First-principles data

* SnSi4C2Ge3 [#8], (001) in-plane biaxial strain of -2%: GFN1-xTB (tight binding) DOS within ~0.2 eV of EF 0.073 states/eV per atom, total energy per atom referenced to zero strain 8.143 meV atom⁻¹, average in-plane stress (tensile positive) -3.519 GPa
* Al2NP [#123]: PET-MAD-S 1.6 (machine-learned potential) volume per atom 12.3 Å³/atom